* monoclinic ordered In0.5Ga0.5VO3 [C2/m]: HSE magnetization M 0.00 μB/atom
* trigonal H6 Li2 O6 Pd1 [P-3]: HSE theoretical VBM–CBM gap 3.86 eV
* trigonal Ru3 Si2 V1 [P-3m1], (10-10) facet: r²SCAN vacuum work function 4.53 eV
* hexagonal Fe6 P2 Si1 [P-6]: r²SCAN formation energy -0.26 eV per atom
* orthorhombic Ca1 Pd1 Zn1 [Pnma]: r²SCAN mass per unit volume 5.88 g cm⁻³, cohesive energy E_c 3.20 eV per atom, total density of states (TDOS) at E_F 0.346 per eV per atom
* orthorhombic Cu1 Ti2 Zr1 [Cmcm]: r²SCAN theoretical VBM–CBM gap 0.00 eV
* CoCu2GeAs3 [Imm2]: r²SCAN+rVV10 maximum on-site magnetic moment 1.45 μ_B, magnetic polarization J 0.00 T, unsigned degree of spin polarisation at E_F 0.00 %, energy of the lowest non-ferromagnetic order relative to the ferromagnetic state -7 meV per magnetic atom
* MgRu2Se5 [C2/m]: r²SCAN+rVV10 theoretical direct band gap 0.42 eV